First-principles data

N substituting for O at the 180° domain wall on (010) in ferroelectric orthorhombic (Pca2_1) Hf$_{0.5}$Zr$_{0.5}$O$_{2}$, with the tetragonal pattern kept and the polar layers in register, cations ordered in planes that alternate along c, charge -1, defect at (0.25, 0.75, 0.25) of the non-polar parent's cell, 3-fold O site, one defect per 53 Å² of wall, wall moving with oxygen staying in its cation tetrahedron
functional: r²SCAN+rVV10
remark: not checked against measurements; the wall slides freely from some places; uncorrected for its images' field, which can attract the wall
highest overall energy barrier for domain-wall motion past the defect in the easier direction: 0.393 eV
overall energy barrier for the domain wall to pass the defect, harder direction: 0.409 eV

complex of substitutional manganese on the titanium site and one oxygen vacancy at a (100) 180° domain wall in tetragonal PbTiO$_{3}$, with a and b clamped to SrTiO3, charge 0, defect at (0.5, 0.5, 0.5) and (0.5, 0.5, 0) of the non-polar parent's cell, one defect per 65 Å² of wall, wall moving held flat
functional: PBEsol on r²SCAN+rVV10 geometries
remark: not checked against measurements; the defect partly reverses its neighbours; the wall slides freely from some places
highest overall energy barrier for domain-wall motion past the defect in the easier direction: 0.429 eV
overall energy barrier for the domain wall to pass the defect, harder direction: 0.614 eV

Si substituting for Hf at the 180° domain wall on (100) in ferroelectric orthorhombic (Pca2_1) HfO$_{2}$, with the tetragonal pattern kept and the polar layers in register, charge 0, defect at (0, 0, 0) of the non-polar parent's cell, one defect per 51 Å² of wall, wall moving with oxygen staying in its cation tetrahedron
functional: r²SCAN on r²SCAN+rVV10 geometries
remark: not checked against measurements; the fixed cell favours places midway through a step; depends on the cell's width
highest overall energy barrier for domain-wall motion past the defect in the easier direction: 1.008 eV
overall energy barrier for the domain wall to pass the defect, harder direction: 1.015 eV

paired Sc_Ga substituents at the 180° DW on (21$\bar{3}$0) in wz-GaN, an IDB* with a kink every 2½ cells, whose step moves those kinks, charge 0, defect at (0.333, 0.667, 0) and (-0.667, -0.333, 0) of the non-polar parent's cell, one defect per 87 Å² of wall
functional: r²SCAN on r²SCAN+rVV10 geometries
remark: not checked against measurements
highest overall energy barrier for domain-wall motion past the defect in the easier direction: 1.243 eV
overall energy barrier for the domain wall to pass the defect, harder direction: 1.243 eV
activation energy for motion of an equal area of pristine domain wall: 1.135 eV